Crystal & Space group & Case & Functional & Remark & Result \\
\hline
GaP & F-43m & interstitial H at the P-core 90° Lomer dislocation, Burgers vector 1/2⟨110⟩, line along ⟨110⟩, glide plane (001), core structure: 5/7 ring, one defect per 15.4 Å of line & HSE06 on r2SCAN geometries & not checked against measurements; the crystal between the cell's cores is strongly sheared & most stable charge state (at the core, Fermi level at mid-gap) -1 e; most stable charge state (in the bulk, Fermi level at mid-gap) 1 e; transition level above the bulk valence band (+1/-1, in the bulk) 1.30 eV \\
amorphous Ga-Zn oxide (Ga:Zn = 1:5) & - & Zn atom (bonded to 4 O at 1.93 to 2.12 Å), defect-free, quenched sample 6 & DFT-r2SCAN & such values missed their lab check; a learned potential made the glass & quadrupole coupling C_Q of ⁶⁷Zn 24.4 MHz; field-gradient asymmetry η 0.45 \\
adsorbed O$_{2}$ on Al-terminated NiAl(100) & - & - & rev-vdW-DF2 & some starts fell apart, so it may be short-lived & shortest bond from adsorbate O to surface Al 1.79 Å; O-O bond length within the adsorbate 1.48 Å \\
monoclinic ZrO$_{2}$ & P2$_{1}$/c & substitutional aluminum impurity at the zirconium site next to a substitutional scandium impurity at the zirconium site, charge -1, spin 1/2, about C1 symmetry, nucleus: Sc with 7 O at 2.06 to 2.37 Å, part of the defect, 2.37 Å from the atom with the most spin & DFT-HSE06 & transition-metal guests' couplings missed their lab check; this charge is never the stable one & principal ⁴⁵Sc hyperfine value (smallest in size) -8.73 MHz; principal ⁴⁵Sc hyperfine value (middle in size) -9.59 MHz; principal ⁴⁵Sc hyperfine value (largest in size) -9.77 MHz; core-polarization part of the isotropic ⁴⁵Sc hyperfine coupling 0.91 MHz \\
bare a-Al$_{2}$O$_{3}$ surface & - & one impact of a neutral 25 eV Ar atom, normal-incidence trajectory aimed 0.1 Å off the highest atom (O), 0.10 Å from O at the top and 1.49 Å from Al at depth 0.5 Å below the top, slab at 0 K & r2SCAN molecular dynamics & the total energy wasn't well conserved; one trajectory, not a mean; a learned potential made the glass & greatest recoil energy of any of the slab's Al atoms 3.28 eV; greatest recoil energy of any of the slab's O atoms 13.08 eV \\
α-cristobalite SiO$_{2}$(101) slab bearing 4.9 single silanols (≡Si-OH) per square nanometer of surface & - & band of the Si-O stretch of OH bonded to Si (mixed with the bend of OH bonded to Si; motion of the slab's own bonds; the 3rd highest in wavenumber of 3 such; one mode per cell) at the reacting site after the step O-HfBr3* + H → O-HfBr2* + HBr (earlier: HfBr4 binds at O-H and loses Br as HBr), 1.6 nm² supercell & r2SCAN+rVV10 & the product may have lower forms & mean length of the stretching bonds 1.639 Å; Cartesian force constant between the bond's two atoms (along the bond) 25.1 eV/Å² \\
Zn_5 on bare Si(100)-p(2×2) with tilted (buckled) dimers & - & most stable configuration found, no reaction with the surface & DFT-PBEsol & the same calculation in r2SCAN+rVV10 missed its lab check & binding energy per atom against isolated adatoms (positive if bound) 0.20 eV; energy to detach one atom as an isolated adatom 0.55 eV; energy per atom relative to the bulk metal 0.00 eV; binding energy per atom against free atoms (positive if bound) 1.58 eV; energy to split into adsorbed clusters of 3 and 2 atoms 0.62 eV \\
rhombohedral (R3m) InGaZnO$_{4}$ in which 6.25% of the Ga is replaced by Sc ([Sc] = 7.7×10²⁰ cm⁻³) & - & crystalline, Ga and Zn in distinct layers, ordered neutral dopants, lattice constants fixed at pristine r2SCAN values, SOC neglected & LAK on r2SCAN geometries & not checked against measurements & dopant scattering potential for electrons (rms matrix element times cell volume, between states 0.60 Å⁻¹ apart and 1.09 eV from the band edge) 54 eV Å³ \\
amorphous InGaZnO4 of low density (5.24 g/cm³) & - & O atom (neighbours Ga at 1.81 Å (which has 4 O), Ga at 1.86 Å (4 O), Zn at 2.00 Å (4 O)), defect-free, quenched sample 8, 1 eV broadening, energy scale calibrated to ZnO's measured peak & r2SCAN with half a core hole & not checked against measurements; a learned potential made the glass & peak cross-section of the O K-edge absorption (1st of 2 peaks) 1.03 Mb; peak cross-section of the O K-edge absorption (2nd of 2 peaks) 1.14 Mb \\
Zn substituting for Mo at the (112)[1-10] symmetric tilt grain boundary in C11b MoSi2 & - & one solute atom per 0.82 nm² & RPBE & not checked against measurements & segregation energy from a substitutional site in bulk MoSi2 (negative if bound) (most stable site) -0.84 eV \\
amorphous Hf0.5Zr0.5O2 on amorphous SiO2 & - & interstitial H (charge +2; spin moment 1 μB; 5.0 Å into the amorphous Hf0.5Zr0.5O2 from the interface; nearest its centre are H at 0.0 Å, O at 1.0 Å and O at 2.1 Å) in a stack & PBEsol on HSE06 geometries & atoms' shifts narrowly missed their lab check; one small model of the interface & initial-state O 1s binding-energy shift caused by the defect (one atom 1.0 Å from the defect's centre) 1.58 eV; initial-state O 1s binding-energy shift caused by the defect (one atom 2.1 Å from the defect's centre) 0.48 eV; initial-state O 1s binding-energy shift caused by the defect (one atom 2.4 Å from the defect's centre) 0.29 eV; initial-state Zr 3d binding-energy shift caused by the defect (one atom 2.6 Å from the defect's centre) 0.39 eV; initial-state O 1s binding-energy shift caused by the defect (one atom 2.7 Å from the defect's centre) 0.24 eV; initial-state Zr 3d binding-energy shift caused by the defect (one atom 2.7 Å from the defect's centre) 0.38 eV \\
fluorinated (110)-oriented rutile SnO$_{2}$ with a surface fluorine concentration of 9.3 atoms nm⁻² & - & reaction Sn* + 4 F* + 3 Htfac(g) → Sn vacancy + SnF(tfac)3(g) + 3 HF(g) (tfac = trifluoroacetylacetonate) at a top Sn atom (originally bonded to 5 O and 1 F), surface unit cell of 1.29 nm² & r2SCAN+rVV10 & this method missed its lab check on which materials etch; sensitive to the slab's thickness & overall reaction energy per atom removed 5.51 eV \\
a-InGaZnO (In:Ga:Zn = 10:1:1) & - & O atom (bonded to 4 In; 3.32 Å from the defect) at interstitial H (charge -1; as a hydroxyl; nearest metals In at 2.7 Å, In at 2.8 Å, In at 2.8 Å, In at 3.0 Å and In at 3.0 Å) & HSE06 on r2SCAN geometries & such values missed their lab check; a learned potential made the glass; metals trap two of the electrons, and in HSE06 such forms are almost never as stable as charge +1; includes a lasting rearrangement of the glass & quadrupole coupling C_Q of ¹⁷O 2.92 MHz \\
the gas-phase dissociation TaF4(NiPr2) → TaF3(NiPr2) + F & - & - & B2GP-PLYP-D3(BJ)//ωB97X-D3(BJ) & not checked against measurements & bond dissociation energy at 0 K 6.07 eV \\
gaseous SbMe2(tBu) & - & name: (tert-butyl)dimethylantimony & ωB97X-D3(BJ) & - & shortest Sb-C distance (center to ligand) 2.142 Å; longest Sb-C distance (center to ligand) 2.172 Å; smallest C-Sb-C angle 95 degrees; largest C-Sb-C angle 98 degrees \\
(100) surface of TiN, initially bare, with 16.8 oxygen atoms added per square nanometer & - & recoil ejection of O from the surface, momentum imparted along the outward normal to O lying 3.24 Å below the uppermost atom and held to the surface by 2 O-Ti bonds, 0.71 nm² surface cell at 0 K & RPBE on r2SCAN geometries & not checked against measurements & frozen-atom removal energy (to take neutral O far away with every atom frozen) 8.07 eV \\